Computed values

Q: What does GGA-PBEsol give for the (001) surface of FeMoSi2 (space group P21) (14.0 Å film)?
A: The surface energy per unit area is 2.7 J/m^2.

Task: estimate the GGA-PBE result for a (11-20)-oriented surface of VMoN2 (vanadium molybdenum nitride) (space group P-6m2, No. 187) (film 4.2 angstroms in thickness).
Answer: surface energy per unit area 2.6 J/m^2